ZrNi contact on GaN(0001)
functional: r2SCAN with HSE06 band edges
remark: this method failed its lab check
Schottky barrier to the conduction band: 0.85 eV
Schottky barrier to the valence band: 2.30 eV

TaAl₃ contact on H-terminated diamond(001)
functional: r2SCAN with HSE06 band edges
remark: this method failed its lab check
Schottky barrier to the conduction band: 4.91 eV
Schottky barrier to the valence band: 0.38 eV

MoSi2-type TaNi₂(001)/monoclinic B₄C(010)
functional: r2SCAN+rVV10 with HSE06 band edges
remark: this method failed a lab check: a barrier's change between two metals on one substrate
Schottky barrier to the conduction band: 2.25 eV
Schottky barrier to the valence band: 1.53 eV

GdB₂ contact on Ge(001)
functional: r2SCAN with HSE06 band edges
remark: this method failed its lab check; 4f levels left out
Schottky barrier to the conduction band: 0.18 eV
Schottky barrier to the valence band: 0.47 eV

Mo₃Si contact on Si(110), with segregated Zn
functional: r2SCAN with HSE06 band edges
remark: this method failed its lab check
Schottky barrier to the conduction band: 0.47 eV
Schottky barrier to the valence band: 0.64 eV

Ge covered by Al₀.₈Ta₀.₂O₁.₇
functional: r2SCAN with hybrid band edges
remark: a learned potential made the glass; this method failed its lab check
electron tunneling barrier: 2.494 eV
hole tunneling barrier: 3.984 eV

C15 HfMo₂(100)/orthorhombic CuSbS₂(100)
functional: r2SCAN+rVV10 with HSE06 band edges
remark: this method failed a lab check: a barrier's change between two metals on one substrate
Schottky barrier to the conduction band: 0.81 eV
Schottky barrier to the valence band: 0.83 eV

monoclinic Nb₂Se(100)/cubic SiC₂N₄(110)
functional: r2SCAN+rVV10 with HSE06 band edges
remark: this method failed a lab check: a barrier's change between two metals on one substrate
Schottky barrier to the conduction band: 2.41 eV
Schottky barrier to the valence band: 3.15 eV

P63/mmc C(0001) on P-31m PbSb2O6(11-20)
functional: r2SCAN+rVV10 with HSE06 band edges
remark: this method failed a lab check: a barrier's change between two metals on one substrate
Schottky barrier to the conduction band: 0.39 eV
Schottky barrier to the valence band: 2.82 eV

P-3m1 Sb2Te(0001) on C2/m In2Ge2O7(010)
functional: r2SCAN+rVV10 with HSE06 band edges
remark: this method failed a lab check: a barrier's change between two metals on one substrate
Schottky barrier to the conduction band: 0.81 eV
Schottky barrier to the valence band: 3.07 eV

Te in place of Ge or Si at the interface of NiSi0.5Ge0.5(10-1) on Si0.5Ge0.5(111), 1.88×10¹⁴ per cm²
functional: DFT-r2SCAN
remark: an idealized interface; this method failed its lab check
n-type Schottky barrier height: 0.28 eV
valence-band Schottky barrier: 0.32 eV

orthorhombic HfSi(001)/orthorhombic BaB₂Se₆(001)
functional: r2SCAN+rVV10 with HSE06 band edges
remark: this method failed a lab check: a barrier's change between two metals on one substrate
Schottky barrier to the conduction band: 1.12 eV
Schottky barrier to the valence band: 1.47 eV

substitutional Te on the Si site at the NiSi(010)/Si(001) interface, 1.69×10¹⁴ per cm²
functional: DFT-r2SCAN
remark: a nearly equal site gives another shift; a lone dopant may differ; an idealized interface; this method failed its lab check
n-type Schottky barrier height: 0.24 eV
valence-band Schottky barrier: 0.54 eV

Ti₂Pd₃ contact on GaN(101̄0)
functional: r2SCAN with HSE06 band edges
remark: this method failed its lab check
Schottky barrier to the conduction band: 0.65 eV
Schottky barrier to the valence band: 2.50 eV

1L SnO supported on Ru(101̄0)
functional: r2SCAN+rVV10 with HSE06 band edges
remark: the sheet didn't stay whole; this method failed a lab check: a barrier's change between two contacts, against spectra
Schottky barrier to the conduction band: 2.243 eV
Schottky barrier to the valence band: 1.746 eV

monolayer ZrSe3 on In(101)
functional: r2SCAN+rVV10 with HSE06 band edges
remark: the sheet didn't stay whole; this method failed a lab check: a barrier's change between two contacts, against spectra
Schottky barrier to the conduction band: 0.36 eV
Schottky barrier to the valence band: 0.864 eV

GaN covered by Nb₀.₈Tb₀.₂O₂.₃
functional: r2SCAN with hybrid band edges
remark: a learned potential made the glass; this method failed a lab check: barrier for electrons; 4f levels left out
electron tunneling barrier: 0.795 eV

hexagonal MnSb(101̄0)/tetragonal AlInP₂(100) [zincblende (110)]
functional: r2SCAN+rVV10 with HSE06 band edges
remark: this method failed a lab check: a barrier's change between two metals on one substrate
Schottky barrier to the conduction band: 0.98 eV
Schottky barrier to the valence band: 1.21 eV

YB₁₂ contact on H-terminated diamond(111)
functional: r2SCAN with HSE06 band edges
remark: this method failed its lab check
Schottky barrier to the conduction band: 4.70 eV
Schottky barrier to the valence band: 0.59 eV

hexagonal Tb(0001)/tetragonal K₂PtCl₄(111)
functional: r2SCAN+rVV10 with HSE06 band edges
remark: this method failed a lab check: a barrier's change between two metals on one substrate; 4f levels left out
Schottky barrier to the conduction band: 0.53 eV
Schottky barrier to the valence band: 2.54 eV

LaPt5 on AlP(110)
functional: r2SCAN with HSE06 band edges
remark: this method failed its lab check
Schottky barrier to the conduction band: 0.85 eV
Schottky barrier to the valence band: 1.41 eV

Zr₃Si₂ contact on Si(111), with segregated Al
functional: r2SCAN with HSE06 band edges
remark: this method failed its lab check
Schottky barrier to the conduction band: 0.19 eV
Schottky barrier to the valence band: 0.93 eV

MgCu₂ contact on InP(110)
functional: r2SCAN with HSE06 band edges
remark: this method failed its lab check
Schottky barrier to the conduction band: 0.23 eV
Schottky barrier to the valence band: 1.11 eV

tetragonal WB(001)/hexagonal MoS₂(0001)
functional: r2SCAN+rVV10 with HSE06 band edges
remark: this method failed a lab check: a barrier's change between two metals on one substrate
Schottky barrier to the conduction band: 0.37 eV
Schottky barrier to the valence band: 1.07 eV

amorphous Sc0.6Ga0.4O1.5 on 4H-SiC
functional: r2SCAN with hybrid band edges
remark: a learned potential made the glass; this method failed a lab check: barrier for electrons
electron tunneling barrier: 0.122 eV

4H-SiC covered by BeSrO₂
functional: r2SCAN with hybrid band edges
remark: a learned potential made the glass; this method failed a lab check: barrier for electrons
electron tunneling barrier: -0.17 eV

LaPb₃ contact on Ge(110)
functional: r2SCAN with HSE06 band edges
remark: this method failed its lab check
Schottky barrier to the conduction band: 0.62 eV
Schottky barrier to the valence band: 0.03 eV

ScPd₂Ga contact on InAlAs₂(110)
functional: r2SCAN with HSE06 band edges
remark: this method failed its lab check
Schottky barrier to the conduction band: 0.25 eV
Schottky barrier to the valence band: 1.11 eV

ScPt₃ contact on Si(110)
functional: r2SCAN with HSE06 band edges
remark: this method failed its lab check
Schottky barrier to the conduction band: 0.59 eV
Schottky barrier to the valence band: 0.53 eV

1L InSe supported on Cr(100)
functional: r2SCAN+rVV10 with HSE06 band edges
remark: the sheet didn't stay whole; this method failed a lab check: a barrier's change between two contacts, against spectra
Schottky barrier to the conduction band: 1.118 eV
Schottky barrier to the valence band: 1.294 eV

fcc Cu(110)/half-Heusler LiAlGe(110)
functional: r2SCAN+rVV10 with HSE06 band edges
remark: this method failed a lab check: a barrier's change between two metals on one substrate
Schottky barrier to the conduction band: 0.16 eV
Schottky barrier to the valence band: 0.17 eV

Si covered by Hf₀.₉Si₀.₁O₁.₄₅N₀.₃₆
functional: r2SCAN with hybrid band edges
remark: a learned potential made the glass; this method failed its lab check
electron tunneling barrier: 1.272 eV
hole tunneling barrier: 2.552 eV